finite-field PBEsol predicts that those unreacted N-H bonds that were held in place (14 per cell) around the step N-H* + SiMe3(NMe2) → N-SiMe3* + HNMe2 on α-cristobalite SiO2(101) with 4.9 NH2 per nm² (1.6 nm² cell) (remark: not checked against measurements; one of several forms of this termination; each bond is taken as a local mode) has a total IR intensity of their stretching modes before the reaction step (electric field normal to the surface) of 57 km/mol.
finite-field PBEsol predicts that those unreacted Ge-H bonds that were held in place (3 per cell) around the step S-H* + MoO2Cl2 → S-MoO2Cl* + HCl on Ge(100)-(2×1), with one SH and one H on each dimer, and every SH on the same side of the row (1.3 nm² cell) (remark: not checked against measurements; the product may have lower forms; each bond is taken as a local mode) has a total IR intensity of their stretching modes after the reaction step (electric field normal to the surface) of 24 km/mol.
finite-field PBEsol gives those unreacted Si-H bonds that were held in place (7 per cell) around the step Br* + H* → HBr(g) (at two bonded surface atoms (Ge-Br and Ge-H)) on otherwise hydrogen-terminated Si(110) surface (A_cell = 1.3 nm²) (remark: not checked against measurements; the product may have lower forms; each bond is taken as a local mode) a total IR intensity of their stretching modes after the reaction step (electric field normal to the surface) of 48 km/mol.
finite-field PBEsol gives those unreacted O-H bonds that were held in place (4 per cell) around the step O-H* + InMe3 → O-InMe2* + CH4 on hydroxylated monoclinic HfO2(-111), with 2.3 terminal OH and 2.3 bridging OH per nm² (1.3 nm² cell) (remark: not checked against measurements; another conformer than in r2SCAN+rVV10; noisy force constants; each bond is taken as a local mode) a total IR intensity of their stretching modes before the reaction step (electric field normal to the surface) of 104 km/mol.
finite-field PBEsol predicts that those unreacted N-H bonds that were held in place (21 per cell) around the step N-H* + Si(nPr)(OMe)3 → N-Si(nPr)(OMe)2* + MeOH on β-phase Si3N4 (0001) surface with areal densities of 6.0 NH2/nm² and 6.0 NH/nm² (A_cell = 1.5 nm²) (remark: not checked against measurements; each bond is taken as a local mode) has a total IR intensity of their stretching modes before the reaction step (electric field normal to the surface) of 231 km/mol.